{"formula": "Si2N2O", "sg": "Cmc21", "case": "Co on Si's site, charge 0, spin 5/2, about C1 symmetry, nucleus: Si with 1 O at 1.60 Å and 3 N at 1.72 to 1.73 Å, 3.21 Å from the atom with the most spin", "xc": "r²SCAN on HSE06 geometries", "remark": "the isotropic part lacks core polarization", "isotropic part of the ²⁹Si hyperfine tensor [MHz]": -3.88, "²⁹Si dipolar hyperfine coupling T (A∥ = a_iso + 2T) [MHz]": -0.90}
{"formula": "a-SiOₓ (x = 1.5, Si44O66 model)", "case": "reaction Si-O + HCl → Si-Cl + H-O of one molecule with one Si-O bond, at one 1.63 Å bond picked as typical, with the attacked Si bonded to 3 O and 1 Si, and the leaving O to 2 Si at an angle of 146° to the bond, in the product", "xc": "r²SCAN+rVV10", "remark": "the glass is a bond-switching model; the attacked bond doesn't fully break", "Si–O distance (attacked atom to leaving atom) [Å]": 2.02, "Si–Cl_mol distance at the attacked Si [Å]": 2.23, "distance between the Cl of the molecule and the transferred H [Å]": 3.70, "distance of the transferred hydrogen atom from the leaving oxygen atom [Å]": 0.98}
{"formula": "aqueous cleavage of the Ge-O bond of GeH2(GeH3)-OH (a cluster model of germanium) by F⁻", "case": "3 additional explicit water molecules, 1 M etchant, associative mechanism", "xc": "ωB97M-V/C-PCM//B3LYP-D4", "remark": "this method missed its lab check; rough, as its top isn't a saddle", "activation free energy at 25 °C (largest rise from the reactants or any earlier minimum) [kJ mol⁻¹]": 93.5, "log10(k_Eyring/s⁻¹) per bond at 25 °C with 1 mol/L etchant": -3.6}
{"formula": "the reaction Mo(N(CH3)2)4* → Mo(N(CH3)2)3* + N(CH3)2* on Si-terminated tetragonal MoSi2(112) precovered with 4.8 CH3 per nm²", "case": "1.65 nm² cell", "xc": "harmonic transition-state theory on r²SCAN+rVV10//rev-vdW-DF2", "remark": "the same calculation in rev-vdW-DF2 missed its lab check on clean surfaces' barriers; the surface itself rearranges; the layer rearranges into a higher form than its reference, and a lower one may exist; DFT didn't follow the whole path; may be too fast, as any rise to the separated fragments isn't counted", "decadic logarithm of the forward rate coefficient in s⁻¹ at 200 °C": -16.5, "decadic logarithm of the forward rate coefficient in s⁻¹ at 300 °C": -12.0, "decadic logarithm of the forward rate coefficient in s⁻¹ at 400 °C": -8.9, "log10 of the reactive sticking coefficient at 300 °C, neglecting site blocking by the layer": -24.0}
{"formula": "TaB2", "sg": "P6/mmm", "case": "O_i migration, highest saddle point for diffusion in the (001) plane, O coordinated by 2 B", "xc": "r2SCAN", "remark": "the real crystal is probably full of vacancies, unlike this ideal one", "lower vibrational energy ħω of O perpendicular to the migration path (host atoms fixed) [meV]": 82, "energy ħω of the higher of the two O modes transverse to the diffusion path (frozen lattice) [meV]": 100}
{"formula": "clean (110) surface of In0.5Ga0.5As", "case": "etch step *InCl2 + Cl2(g) → *InCl2-Cl + Cl (on 1 As and 1 In), where Cl is shared with In (Cl2 splitting its Cl-Cl bond; once the site has reacted with 2 Cl2), simulation cell with a 1.46 nm² cross-section parallel to the surface", "xc": "r²SCAN+rVV10", "remark": "a surface atom is also pulled from its site; the alloy is an ordered stand-in; the reacting atom has left the lattice", "ZPE correction to the reaction energy (separated reactants → product) [eV]": 0.01}
{"formula": "Co", "sg": "Fm-3m", "case": "step along [010] on the (100) surface, unreconstructed, one layer high, from the vicinal (401) surface with terraces 6.9 Å wide", "xc": "RPBE on rescaled PBEsol geometries", "remark": "such dipoles came out smaller than the few measured ones", "step-induced dipole moment μ per edge repeat (μ > 0 lowers the work function) [D]": 0.127}
{"formula": "In-Ga-O in the amorphous phase (In:Ga at. ratio 3:1)", "case": "O atom (bonded to 4 In at 2.13 to 2.30 Å), melt-quench model no. 5, without defects", "xc": "LAK on r²SCAN geometries", "remark": "such values missed their lab check; a learned potential made the glass", "¹⁷O QCC (C_Q) [MHz]": -2.23}